DFT results

We ran r2SCAN ΔSCF on r2SCAN+rVV10 geometries on an O atom (in C2H3O2; bonded to C, and to Hf of the surface) of reacted acetic acid (split into C2H3O2 (on Hf) and H (on O)) on pristine am-HfO$_{2}$ surface (adsorbed at an areal density of 0.84/nm²) (remark: its lab check passed, but had no case like this; one small patch, and a learned potential made the glass; other products may be lower) and found that its BE(O 1s) relative to E$_{vac}$ of the surface prior to adsorption (single-line experimental calibration) is 537.11 eV, its O 1s BE shift from the substrate signal is 1.50 eV, its O 1s BE shift from the substrate line (initial-state part only) is 0.55 eV and its final-state (screening) contribution to the O 1s binding energy shift from the substrate line is 0.95 eV. We ran PBEsol ΔSCF on r2SCAN+rVV10 geometries on an O atom (in C3H9O4Si; bonded to O and C; accepting an H bond from O) of the adsorbed product of the step O-SiMe2(OMe)* + O3 → O-SiMe(OMe)(OOOMe)* (earlier: SiMe2(OMe)2 binds at O-H and loses OMe as MeOH) on SiO$_{2}$(101) (α-cristobalite, single SiOH: 4.9 nm⁻²) (adsorbed at an areal density of 0.61/nm²) (remark: its lab check passed, but had no case like this; the product may have lower forms) and found that its BE(O 1s) relative to E$_{vac}$ of the surface prior to adsorption (single-line experimental calibration) is 539.94 eV and its O 1s BE shift from the substrate signal is 2.00 eV.